Computed values

| formula | system | functional | remark | result |
|---|---|---|---|---|
| Mo-doped polar orthorhombic (Pca2_1) HfO₂ with Mo on 12.5% of the cation sites and compensating vacancies on 6.25% of the cation sites | zero stress, single Hf₂₆Mo₄O₆₄ SQS, lowest-energy unconstrained switching path found, 32 f.u. reversed | r2SCAN+rVV10 | not checked against measurements; the path passes a structure below both polar states; the saddle is unconfirmed | energy barrier to polarisation reversal, ΔEb 23.5 meV per formula unit |
| vacancy-compensated Ca-doped Pca2₁ ZrO₂, Ca on 3.12% of cation sites and vacancies on 1.56% of O sites | (111) epitaxial film, biaxial strain of +3%, alloy modelled by one Zr₃₁CaO₆₃ SQS, spatially uniform switching where the spacer layers turn polar and the polar layers turn into spacers | HSE06 on r2SCAN+rVV10 geometries | not checked against measurements | energy barrier to polarisation reversal, ΔEb 12.9 meV per formula unit |
| polar orthorhombic HfO₂ (space group 29) with a cation-site Ti fraction of 25% | zero stress, single Hf₂₄Ti₈O₆₄ SQS cell, homogeneous polarization switching with polar and spacer layers interchanged | DFT (PBEsol) | not checked against measurements | energy barrier to polarisation reversal, ΔEb 21.1 meV per formula unit; end-point energy difference of the switching path (final minus initial) at fixed dopant arrangement -8.8 meV per formula unit; half of the polarisation reversal 2P_s along the c-axis 47.5 μC/cm² |
| wurtzite AlN with Mg on 25% of the cation sites and Ta on 12.5% of the cation sites | (0001) film at 0% biaxial strain, one quasi-random Al30Mg12Ta6N48 cell, lowest unconstrained path found for polarization reversal in 48 formula units | r2SCAN+rVV10 | not checked against measurements | energy barrier to polarisation reversal, ΔEb 62.8 meV per formula unit |
| wurtzite Al₀.₆₇Sc₀.₃₃N containing 4.17 at.% indium relative to total cations | stress-free, single Al₃₀Sc₁₆In₂N₄₈ special quasirandom structure, collective polarization reversal through the hexagonal-BN-like intermediate | r2SCAN+rVV10 | not checked against measurements | energy barrier to polarisation reversal, ΔEb 94.4 meV per formula unit; end-point energy difference of the switching path (final minus initial) at fixed dopant arrangement 2.8 meV per formula unit; half of the polarisation reversal 2P_s along the c-axis 110.3 μC/cm² |
| polar orthorhombic (Pca21) Hf0.5Zr0.5O2 with uncompensated vacancies on 3.12% of the O sites | stress-free, one quasi-random Hf16Zr16O62 cell, uniform polarization reversal through the tetragonal structure | DFT-LDA | not checked against measurements | energy barrier to polarisation reversal, ΔEb 60.9 meV per formula unit; end-point energy difference of the switching path (final minus initial) at fixed dopant arrangement 0.7 meV per formula unit; half of the polarisation reversal 2P_s along the c-axis 59.1 μC/cm² |
| wurtzite Zn0.67Mg0.33O with uncompensated vacancies on 6.25% of the O sites | stress-free, one quasi-random Zn32Mg16O45 cell, uniform polarization reversal through the layered hexagonal structure | r2SCAN+rVV10 | not checked against measurements | energy barrier to polarisation reversal, ΔEb 61.5 meV per formula unit; end-point energy difference of the switching path (final minus initial) at fixed dopant arrangement 0.4 meV per formula unit; half of the polarisation reversal 2P_s along the c-axis 83.8 μC/cm² |
| vacancy-compensated Sc-doped Pca2₁ HfO₂, Sc on 18.8% of cation sites and vacancies on 4.69% of O sites | zero stress, single Hf₂₆Sc₆O₆₁ SQS, lowest-energy unconstrained switching path found, 32 f.u. reversed | DFT-LDA | not checked against measurements; the polar phase is strongly distorted; a more distorted form of the stress-free polar phase is lower | energy barrier to polarisation reversal, ΔEb 52.5 meV per formula unit |
| wurtzite AlN containing 8.33 at.% scandium relative to total cations | (0001) film under -2% biaxial strain, one quasirandom Al₄₄Sc₄N₄₈ supercell, lowest of the unconstrained polarization-reversal paths found, 48 f.u. reversed | DFT (PBEsol) | not checked against measurements | energy barrier to polarisation reversal, ΔEb 85.9 meV per formula unit |
| vacancy-compensated Nd-doped Pca2₁ HfO₂, Nd on 12.5% of cation sites and vacancies on 3.12% of O sites | σ = 0, Hf₂₈Nd₄O₆₂ SQS (one configuration), homogeneous P reversal through Pbcm, O anions traversing the metal planes | DFT (PBEsol) | not checked against measurements; the polar phase is strongly distorted; includes an atom's hop to another site | energy barrier to polarisation reversal, ΔEb 184.7 meV per formula unit; end-point energy difference of the switching path (final minus initial) at fixed dopant arrangement 25.7 meV per formula unit; half of the polarisation reversal 2P_s along the c-axis 75.3 μC/cm² |
| wurtzite Al₀.₆₇Sc₀.₃₃N containing 8.33 at.% lanthanum relative to total cations | zero stress, single Al₂₈Sc₁₆La₄N₄₈ SQS, lowest-energy unconstrained switching path found, 48 f.u. reversed | HSE06 on r2SCAN+rVV10 geometries | not checked against measurements | energy barrier to polarisation reversal, ΔEb 54.2 meV per formula unit |
| wurtzite ZnO with Be on 8.33% of the cation sites | stress-free, one quasi-random Zn44Be4O48 cell, uniform polarization reversal through the layered hexagonal structure | r2SCAN+rVV10 | not checked against measurements | energy barrier to polarisation reversal, ΔEb 139.6 meV per formula unit; end-point energy difference of the switching path (final minus initial) at fixed dopant arrangement 0.0 meV per formula unit; half of the polarisation reversal 2P_s along the c-axis 87.9 μC/cm² |
| wurtzite GaN with Sc on 33.3% of the cation sites, with the dopants confined to every second basal plane | stress-free, Ga32Sc16N48 cell, uniform polarization reversal through the layered hexagonal structure | r2SCAN+rVV10 | not checked against measurements | energy barrier to polarisation reversal, ΔEb 214.9 meV per formula unit; end-point energy difference of the switching path (final minus initial) at fixed dopant arrangement 0.2 meV per formula unit |
| Nb-doped polar orthorhombic (Pca2_1) Hf₀.₅Zr₀.₅O₂ with Nb on 12.5% of the cation sites and compensating vacancies on 3.12% of the cation sites | zero stress, single Zr₁₄Hf₁₃Nb₄O₆₄ SQS, lowest-energy unconstrained switching path found, 32 f.u. reversed | DFT (PBEsol) | not checked against measurements | energy barrier to polarisation reversal, ΔEb 40.8 meV per formula unit |
| polar orthorhombic (Pca2_1) HfO₂, Si on 6.25% of cation sites, uncompensated O vacancies on 3.12% of O sites | zero stress, single Hf₃₀Si₂O₆₂ SQS cell, homogeneous polarization switching with polar and spacer layers interchanged | DFT-LDA | not checked against measurements | energy barrier to polarisation reversal, ΔEb 69.8 meV per formula unit; end-point energy difference of the switching path (final minus initial) at fixed dopant arrangement 53.9 meV per formula unit; half of the polarisation reversal 2P_s along the c-axis 46.8 μC/cm² |
| cation–anion codoped Pca2₁ ZrO₂ (Ga on 12.5% of cation sites, F on 6.25% of anion sites) | zero stress, single Zr₂₈Ga₄O₆₀F₄ SQS, lowest-energy unconstrained switching path found, 32 f.u. reversed | HSE06 on r2SCAN+rVV10 geometries | not checked against measurements; its saddle is one of uniform reversal | energy barrier to polarisation reversal, ΔEb 38.1 meV per formula unit |
| polar orthorhombic Hf₀.₅Zr₀.₅O₂ (space group 29) with a cation-site Ce fraction of 6.25% | (111) film under 0% biaxial strain, one quasirandom Hf₁₅Zr₁₅Ce₂O₆₄ supercell, lowest of the unconstrained polarization-reversal paths found, 32 f.u. reversed | r2SCAN meta-GGA | not checked against measurements | energy barrier to polarisation reversal, ΔEb 48.6 meV per formula unit |
| wurtzite Al0.67Sc0.33N with Y on 8.33% of the cation sites | (0001) film at +1% biaxial strain, one quasi-random Al28Sc16Y4N48 cell, uniform polarization reversal through the layered hexagonal structure | r2SCAN+rVV10 | not checked against measurements | energy barrier to polarisation reversal, ΔEb 166.5 meV per formula unit; end-point energy difference of the switching path (final minus initial) at fixed dopant arrangement 3.6 meV per formula unit |
| polar orthorhombic HfO₂ (space group 29) with a cation-site Ti fraction of 6.25% | biaxially strained (-1%) (111) film, single Hf₃₀Ti₂O₆₄ SQS, coherent polarization reversal, O-crossing path through Pbcm (cation planes traversed) | r2SCAN meta-GGA | not checked against measurements | energy barrier to polarisation reversal, ΔEb 158.6 meV per formula unit; end-point energy difference of the switching path (final minus initial) at fixed dopant arrangement -1.8 meV per formula unit; half of the polarisation reversal 2P_s along the c-axis 69.1 μC/cm² |
| wurtzite AlN with 8.33% Ca and 8.33% Zr on the cation sublattice | stress-free, single Al₄₀Ca₄Zr₄N₄₈ special quasirandom structure, collective polarization reversal through the hexagonal-BN-like intermediate | DFT (PBEsol) | not checked against measurements | energy barrier to polarisation reversal, ΔEb 153.4 meV per formula unit; end-point energy difference of the switching path (final minus initial) at fixed dopant arrangement 14.2 meV per formula unit; half of the polarisation reversal 2P_s along the c-axis 120.7 μC/cm² |
| polar orthorhombic (Pca21) HfO₂ with Lu on 6.25% of the cation sites and Nb on 6.25% of the cation sites | σ = 0, Hf₂₈Lu₂Nb₂O₆₄ SQS (one configuration), homogeneous P reversal through Pbcm, O anions traversing the metal planes | DFT-LDA | not checked against measurements | energy barrier to polarisation reversal, ΔEb 158.1 meV per formula unit; end-point energy difference of the switching path (final minus initial) at fixed dopant arrangement 0.6 meV per formula unit; half of the polarisation reversal 2P_s along the c-axis 67.0 μC/cm² |
| orthorhombic Pca2_1 ZrO₂ with La and Si on 6.25% and 3.12% of the cation sites and compensating V_O on 1.56% of the O sites | unstressed, one Zr₂₉La₂SiO₆₃ SQS, uniform polarization inversion, polar → tetragonal → reversed polar | r2SCAN meta-GGA | not checked against measurements; probably an upper bound | energy barrier to polarisation reversal, ΔEb 33.7 meV per formula unit |
| wurtzite Al₀.₆₇Sc₀.₃₃N co-doped with Be on 4.17% of cation sites and O on 4.17% of anion sites | zero stress, single Al₃₀Sc₁₆Be₂N₄₆O₂ SQS, lowest-energy unconstrained switching path found, 48 f.u. reversed | HSE06 on r2SCAN+rVV10 geometries | not checked against measurements | energy barrier to polarisation reversal, ΔEb 53.1 meV per formula unit |
| polar orthorhombic Hf₀.₅Zr₀.₅O₂ (space group 29) with a cation-site Si fraction of 6.25% | (111) film under -1% biaxial strain, one quasirandom Hf₁₅Zr₁₅Si₂O₆₄ supercell, lowest of the unconstrained polarization-reversal paths found, 32 f.u. reversed | r2SCAN meta-GGA | not checked against measurements; the path passes a structure below both polar states | energy barrier to polarisation reversal, ΔEb 4.4 meV per formula unit |
| wurtzite GaN with Sc on 41.7% of the cation sites | (0001) film at -3% biaxial strain, one quasi-random Ga28Sc20N48 cell, uniform polarization reversal through the layered hexagonal structure | r2SCAN meta-GGA | not checked against measurements | energy barrier to polarisation reversal, ΔEb 459.2 meV per formula unit; end-point energy difference of the switching path (final minus initial) at fixed dopant arrangement -1.2 meV per formula unit |
| polar orthorhombic ZrO₂ (space group 29) with a cation-site Ge fraction of 6.25% | σ = 0, Zr₃₀Ge₂O₆₄ SQS (one configuration), homogeneous P reversal through Pbcm, O anions traversing the metal planes | HSE06 on r2SCAN+rVV10 geometries | not checked against measurements | energy barrier to polarisation reversal, ΔEb 183.6 meV per formula unit |
| vacancy-compensated Sc-doped Pca2₁ ZrO₂, Sc on 6.25% of cation sites and vacancies on 1.56% of O sites | (001) film under 0% biaxial strain, one quasirandom Zr₃₀Sc₂O₆₃ supercell, lowest of the unconstrained polarization-reversal paths found, 32 f.u. reversed | DFT (PBEsol) | not checked against measurements; the path passes a structure below both polar states | energy barrier to polarisation reversal, ΔEb 27.6 meV per formula unit |
| wurtzite Al₀.₇₅Sc₀.₂₅N containing 8.33 at.% lutetium relative to total cations | zero stress, single Al₃₂Sc₁₂Lu₄N₄₈ SQS, lowest-energy unconstrained switching path found, 48 f.u. reversed | DFT-LDA | not checked against measurements | energy barrier to polarisation reversal, ΔEb 63.8 meV per formula unit |
| wurtzite GaN containing 16.7 at.% lanthanum relative to total cations | (0001) layer under equibiaxial strain of -3%, one Ga₄₀La₈N₄₈ special quasi-random cell, domain-wall-free polarity inversion through the h-BN-like layered structure | DFT-LDA | not checked against measurements | energy barrier to polarisation reversal, ΔEb 467.0 meV per formula unit; end-point energy difference of the switching path (final minus initial) at fixed dopant arrangement 11.6 meV per formula unit; half of the polarisation reversal 2P_s along the c-axis 136.3 μC/cm² |
| polar orthorhombic (Pca21) ZrO2 with Ce on 6.25% of the cation sites | (111) film at 0% biaxial strain, one quasi-random Zr30Ce2O64 cell, uniform polarization reversal through the tetragonal structure | r2SCAN meta-GGA | not checked against measurements | energy barrier to polarisation reversal, ΔEb 33.1 meV per formula unit; end-point energy difference of the switching path (final minus initial) at fixed dopant arrangement 2.7 meV per formula unit; half of the polarisation reversal 2P_s along the c-axis 48.8 μC/cm² |
| Sc-doped polar orthorhombic (Pca2_1) Hf₀.₅Zr₀.₅O₂ with Sc on 6.25% of cation sites, compensating vacancies on 1.56% and uncompensated vacancies on 1.56% of the O sites | σ = 0, Hf₁₅Zr₁₅Sc₂O₆₂ SQS (one configuration), homogeneous P reversal through Pbcm, O anions traversing the metal planes | r2SCAN meta-GGA | not checked against measurements | energy barrier to polarisation reversal, ΔEb 163.2 meV per formula unit; end-point energy difference of the switching path (final minus initial) at fixed dopant arrangement 8.4 meV per formula unit; half of the polarisation reversal 2P_s along the c-axis 67.8 μC/cm² |
| wurtzite Al₀.₆₇Sc₀.₃₃N containing 16.7 at.% lanthanum relative to total cations | (0001) layer under equibiaxial strain of +3%, one Al₂₄Sc₁₆La₈N₄₈ special quasi-random cell, domain-wall-free polarity inversion through the h-BN-like layered structure | r2SCAN meta-GGA | not checked against measurements | energy barrier to polarisation reversal, ΔEb 149.9 meV per formula unit; end-point energy difference of the switching path (final minus initial) at fixed dopant arrangement 11.1 meV per formula unit; half of the polarisation reversal 2P_s along the c-axis 78.2 μC/cm² |